{"formula": "EtCp adsorbed on Al/Ir-terminated IrAl(110)", "xc": "rev-vdW-DF2", "net atoms-in-molecules (AIM) charge of the adsorbate [e]": -0.37, "ΔWF on adsorption, 1.02 nm² per adsorbate [eV]": -0.83, "harmonic ν_max of the adsorbate [cm-1]": 3107}
{"formula": "SiH2(NHtBu)2 adsorbed on hydroxylated bixbyite Y2O3(111), with 3.1 bridging OH per nm²", "case": "coverage 0.52 per nm², intact", "xc": "HSE06-D3//r2SCAN+rVV10", "remark": "not checked against measurements", "adsorption energy, negative when adsorption is favourable [eV]": -2.50}
{"formula": "solid Al(C8H20N3)H2 (C8H20N3 has SMILES CN(C)CC[N-]CCN(C)C)", "case": "molecular crystal, space group Pbcn, 4 formula units per primitive cell", "xc": "rev-vdW-DF2", "remark": "this method missed its lab check on differences between like compounds; this functional's sublimation energies depend on the pseudopotentials", "sublimation energy at 0 K without ZPE [kJ/mol]": 93.1, "enthalpy of sublimation at 298 K, estimated as the static sublimation energy minus 2RT [kJ/mol]": 88.2, "rigid-molecule static sublimation energy (in-crystal molecular geometry) [kJ/mol]": 95.0, "energy change on relaxing an isolated molecule from its crystal geometry [kJ/mol]": -1.9}
{"formula": "amorphous 10:1:1 indium-gallium-zinc oxide", "case": "O atom (bonded to 3 In at 2.06 to 2.10 Å), defect-free, quenched sample 1", "xc": "r2SCAN with semicore states", "remark": "such values missed their lab check; a learned potential made the glass", "¹⁷O quadrupolar coupling constant C_Q [MHz]": 5.60}
{"formula": "wurtzite aluminum nitride", "sg": "P63mc", "case": "Ge_{N}, charge +1, spin 1, about Cs symmetry, nucleus: Al with 3 N at 1.84 to 1.87 Å and 1 Ge at 2.32 Å, 2.32 Å from the atom with the most spin, mean of 2 alike", "xc": "PBEsol on HSE06 geometries", "remark": "the isotropic part lacks core polarization", "a_iso(²⁷Al) [MHz]": 29.1, "²⁷Al dipolar hyperfine coupling b (A∥ = a_iso + 2b) [MHz]": 7.53}
{"formula": "clean RuAl(110)", "case": "F atom (bonded to Mo, and to Ru of the surface) of intact adsorbed MoF6, coverage 1.00 per nm²", "xc": "r2SCAN on r2SCAN+rVV10 geometries", "remark": "partly dissociated, with a bond stretched by over 18%; at best metastable, as a reacted form is lower", "ground-state partial charge on F from Bader analysis [e]": -0.61, "Bader charge of F with the core hole (hole charge included) [e]": -0.01, "gain in QTAIM electron population of the adsorbate due to the core hole (exaggerates the charge transfer)": 0.66}
{"formula": "Hf0.5Zr0.5O2 with the monoclinic P21/c structure, Co acceptors on 6.25% of the cation sublattice, O-site vacancies (3.12%) providing charge compensation", "case": "stress-free, one quasi-random Hf15Zr15Co2O62 cell", "xc": "r2SCAN+rVV10", "remark": "not checked against measurements", "Hill-averaged bulk modulus [GPa]": 191, "GH [GPa]": 90}
{"formula": "wurtzite GaN", "sg": "P63mc", "case": "Cd on Ga's site next to a vacancy of N, net spin 0 μB at charge +2 and 1 μB at charge +1", "xc": "HSE06", "remark": "one charge is never the lowest (negative U); such values missed their lab check", "energy released on relaxing charge state +2 from the equilibrium geometry of charge state +1 to its own [eV]": 0.79, "Huang–Rhys factor S for relaxation in charge state +2 from the geometry of charge state +1": 42, "ħΩ (charge +2, +2/+1 configuration coordinate) [meV]": 16, "energy released on relaxing charge state +1 from the equilibrium geometry of charge state +2 to its own [eV]": 0.93, "Huang–Rhys factor S for relaxation in charge state +1 from the geometry of charge state +2": 44, "ħΩ (charge +1, +2/+1 configuration coordinate) [meV]": 18}
{"formula": "N in place of O at the 180° domain wall on (100) in tetragonal PbTiO3", "case": "with a and b clamped to SrTiO3, charge -1, defect at (0.5, 0, 0.5) of the non-polar parent's cell, one defect per 65 Å² of wall, wall moving held flat", "xc": "LDA on r2SCAN+rVV10 geometries", "remark": "not checked against measurements; uncorrected for its images' field, which can attract the wall; may not be converged with the cell's length", "activation energy of the single wall step that crosses the defect, taken in the easier direction [eV]": 0.378, "energy barrier for the domain wall to step through the defect in the harder direction [eV]": 0.379, "Ea for domain-wall motion past the defect (overall, easy direction) [eV]": 0.406, "Ea for domain-wall motion past the defect (overall, hard direction) [eV]": 0.408}
{"formula": "abstraction reaction HfCl4 + CH3 → HfCl3 + CH3Cl in the gas phase", "xc": "transition-state theory with Eckart tunneling on ωB97M-V//ωB97X-D3(BJ)", "remark": "not checked against measurements; strong spin-orbit coupling is left out", "common logarithm of the high-pressure limiting rate coefficient in cm³ molecule⁻¹ s⁻¹ at 100 °C": -29.7, "common logarithm of the high-pressure limiting rate coefficient in cm³ molecule⁻¹ s⁻¹ at 200 °C": -26.0, "common logarithm of the high-pressure limiting rate coefficient in cm³ molecule⁻¹ s⁻¹ at 300 °C": -23.6, "common logarithm of the high-pressure limiting rate coefficient in cm³ molecule⁻¹ s⁻¹ at 400 °C": -21.9}
{"formula": "baddeleyite (zirconia)", "case": "Sn_{Zr}, in its lowest form at each charge", "xc": "HSE06", "remark": "not checked against measurements", "V_rel (q = +1, EF = VBM) [Å³]": 1.1, "relaxation volume (charge state +1, electron reservoir at the CBM) [Å³]": 0.5}
{"formula": "(0001)-oriented α-quartz (SiO2) with 9.7 × 10¹⁴ geminal surface hydroxyls per cm²", "case": "etch step (*O)2SiF(OH) + HF(g) + NH3(g) → (*O)2SiF2 + H2O(g) + NH3(g) (HF replacing OH, with NH3 as the proton's relay), 1.44 nm² cell", "xc": "HSE06-D3(BJ)//r2SCAN+rVV10 with a ωB97M-V cluster correction", "remark": "r2SCAN+rVV10 missed its lab check on barriers; a higher saddle may lie on the way; a lower adsorbed state, with the proton already passed, may exist; a proton is already shared or passed in the adsorbed state; the saddle covers only a later part of the step; the saddle may be that of another motion", "activation energy Ea with respect to the adsorbed reactant state [eV]": 0.51, "overall Ea (max. rise from any state to a later one, incl. desorption) [eV]": 1.21}
{"formula": "ferroelectric orthorhombic hafnium oxide", "case": "N_{O}, in its lowest form at each charge", "xc": "DD-r2SCAN", "remark": "not checked against measurements", "relaxation volume in charge state 0 [Å³]": 1.9}
{"formula": "5-layer stack of MoS2 in AbA BcB CaC BcB CaC stacking", "case": "sites lettered from the bottom, anions in capitals", "xc": "rev-vdW-DF2 with spin-orbit coupling", "remark": "not checked against measurements", "avg. ESP at layer 2 atoms minus avg. ESP at layer 1 atoms (bottom-up numbering) [mV]": -52.8, "avg. ESP at layer 3 atoms minus avg. ESP at layer 2 atoms (bottom-up numbering) [mV]": -61.2, "avg. ESP at layer 4 atoms minus avg. ESP at layer 3 atoms (bottom-up numbering) [mV]": 59.9, "avg. ESP at layer 5 atoms minus avg. ESP at layer 4 atoms (bottom-up numbering) [mV]": -69.9}
{"formula": "HNEtMe adsorbed on Si(100)-(2×1), with one Cl on each dimer atom", "case": "coverage 0.85 per nm², intact", "xc": "r2SCAN+rVV10", "net QTAIM charge of the adsorbate [e]": 0.02, "vacuum level shift upon adsorption [eV]": -0.33}
{"formula": "Pt (111) surface, no adsorbates", "case": "etch step Cl2(g) → Cl (on 1 Pt) + Cl (on 3 Pt) (Cl2 breaking its Cl-Cl bond), 1.07 nm² cell", "xc": "r2SCAN+rVV10", "remark": "its electronic state is in doubt", "ZPE correction to the reaction energy (separated reactants → product) [eV]": 0.02}